Simulation summary

## TlIn2GaTe4 (I222)
HSE results
calculated E<sub>g</sub>^dir: 0.70 eV
calculated electronic band gap E<sub>g</sub> with SOC included: 0.57 eV
theoretical density: 6.48 g/cm3
decomposition energy (negative if stable): 50 meV per atom